First-principles data

transition-state theory on rev-vdW-DF2//r2SCAN+rVV10 run on bare tungsten(110), reaction MoOCl4 → MoOCl3* + Cl* at a full inhibitor layer of aniline (bound by aniline → C6H6N* + ½ H2; 2.0 per nm²), cell footprint 1.48 nm², gas pressure set to 10 Pa (remark: not checked against measurements; with estimated vibrations) finished: Arrhenius activation energy of the reaction from the adsorbed state at 400 °C = 0.63 eV, log10 of the rate constant from the adsorbed state in s⁻¹ at 400 °C = 8.5, log10 of the backward rate constant (s⁻¹) at 400 °C = 10.5, base-10 logarithm of the per-site forward rate in s⁻¹ at 400 °C, assuming no reverse reaction = 4.1
one-shot HSE06 on r2SCAN+rVV10 orbitals and geometries run on a free-standing (101) film of 6 cation layers cut from tetragonal (P42/nmc) HfO2, indexed on a 3.6 × 3.6 × 5.2 Å cell, bare, doped with 1 Ba for Hf and 1 O vacancy per 45 Å² cell, dopants in the outermost cation layer (remark: not checked against measurements; the doped film is only metastable) finished: solution energy (taking up rock-salt BaO and giving off monoclinic HfO2) = -2.137 eV per Ba
rev-vdW-DF2 run on W(C2H4)2(CO)4(s), molecular crystal, space group Aea2, 2 formula units per primitive cell (remark: this method missed its lab check on differences between like compounds) finished: ΔZPE of sublimation = -3.7 kJ/mol
ωB97M-V//ωB97X-D3(BJ) run on the gas-phase dissociation GaF3(NHMe2)⁻ (in loosely held pieces) → GaF2(NHMe2)⁻ (as loosely held pieces) + F (remark: not checked against measurements) finished: fragmentation energy at 0 K = 3.91 eV
optB88-vdW//rev-vdW-DF2 run on atomic H adsorbed on Rh(111) precovered with 6.0 CH3C per nm², 1.01 nm² cell (remark: the same calculation in rev-vdW-DF2 missed its lab check on clean surfaces) finished: formation energy E_f with respect to gaseous H2 = -0.44 eV, shift in adsorption energy vs. the clean surface (positive if weaker) = 0.02 eV
ωB97M-V with measured sublimation enthalpies run on the reaction MoCl4(g) + 2/3 B2H6(g) → Mo(s) + 4/3 BCl3(g) + 2 H2(g) (remark: this method missed its lab check) finished: ΔH_298K for the reaction = -2.48 eV
PBEsol on rescaled r2SCAN geometries run on cubic nickel disilicide in Fm-3m, free-standing 0.62 nm thick (111) film, 6 atomic layers thick, terminated on each side by Si 0.78 Å above the next Ni plane before relaxation, ordered top-side N adsorption at 8×10¹⁴ atoms/cm², [1-21] transport at 300 K (remark: not checked against measurements) finished: Sharvin conductance per width GSh/W at a Fermi-level offset of -0.2 eV = 5.14 G₀/nm, Sharvin conductance per width GSh/W at a Fermi-level offset of -0.1 eV = 4.67 G₀/nm, Sharvin conductance per width GSh/W at a Fermi-level offset of +0.1 eV = 4.30 G₀/nm, Sharvin conductance per width GSh/W at a Fermi-level offset of +0.2 eV = 4.12 G₀/nm
RPBE on r2SCAN+rVV10 geometries run on one Y atom on free-standing monolayer 1T-PtS2 with one S vacancy in the upper face (remark: not checked against measurements; a trap on the path costs more to leave; from below, a trap on the path costs more to leave) finished: Eb(top→bottom) through the sheet, referenced to the landing site = 1.28 eV, activation energy for passing through the sheet from below, starting from the landing site = 0.93 eV
harmonic transition-state theory on RPBE//rev-vdW-DF2 run on the reaction CH2CNCH2* → CH2NC* + CH2* on Si-terminated CoSi2(111) finished: log10 of the forward rate constant in s⁻¹ at 200 °C = 6.9, log10 of the forward rate constant in s⁻¹ at 300 °C = 8.0, log10 of the forward rate constant in s⁻¹ at 400 °C = 8.8, base-10 logarithm of the per-site reverse rate constant in s⁻¹ at 300 °C and unit coverages = 6.9
ωB97M-V/SMD//B3LYP-D4 run on H3O⁺-mediated Si–C bond hydrolysis in Si(OH)F2–CH3 (low-k SiCOH cluster model) in aqueous solution, with 3 extra explicit water molecules and 1 M etchant, via an associative route other than the lowest route identified (remark: this method missed its lab check; probably too high, as the hydronium must stay beside the bond) finished: ΔG‡(25 °C, largest rise from reactants or any earlier minimum) = 194.5 kJ/mol
DFT-PBEsol run on wurtzite Al0.75Sc0.25N doped with 2.08% In on the cation sites, fully relaxed Al35Sc12InN48 supercell, one special quasi-random structure finished: ε11^S (static, ⊥ c) = 9.67, ε33^S (static) = 12.75
DFT-r2SCAN run on polar orthorhombic (Pca21) ZrO2 with Ti on 6.25% of the cation sites, (111) film at -1% biaxial strain, one quasi-random Zr30Ti2O64 cell, uniform polarization reversal with oxygen crossing the cation planes, through Pbcm (remark: not checked against measurements) finished: polarization switching barrier = 123.5 meV per formula unit, energy offset of the reversed-polarization state from the starting state, without dopant migration = -2.4 meV per formula unit, Ps = ΔP/2 along the c axis = 68.8 μC/cm2